crystal  symmetry  case  functional  remark  highest-frequency Γ mode without LO–TO splitting [cm^-1]
Ge3ZrSn2O9  P-3m1  -  DFT (PBE)  without LO-TO splitting  863
hcp elemental thallium  -  -  r2SCAN meta-GGA  doubtful: the k-mesh, or the interpolation on it, may be too coarse; without LO-TO splitting  85
ZnSnPAs  Pmm2  +1% uniaxial strain along [010], other dimensions held  rev-vdW-DF2  without LO-TO splitting  299
SnSi7C5Ge3  Pm  -  PET-OMat-S (machine-learned potential)  without LO-TO splitting  752
ZrSSe  -  2D slab  PET-OMAD-S (machine-learned potential)  without LO-TO splitting  322
InGaAl2O6  Cm  -2% biaxial strain in the (010) plane  SevenNet-0 (machine-learned potential)  without LO-TO splitting  792
LiScSTe  Pmm2  -1% biaxial strain in the (001) plane  DFT (PBEsol)  without LO-TO splitting  426
Hf2ZrS6  C2/m  -  r²SCAN+D3(BJ)-ATM  without LO-TO splitting  338
Pb2ZrTiO6  P4/mmm  -  SevenNet-0 (machine-learned potential)  without LO-TO splitting  713
YLuAl2O6  P-3m1  -  MACE-MPA-0 (machine-learned potential)  without LO-TO splitting  824
SnSSe  -  2D slab  DFT (PBEsol)  without LO-TO splitting  339
Ga2BP3  Imm2  -1.5% biaxial strain in the (001) plane  DFT (PBEsol)  without LO-TO splitting  709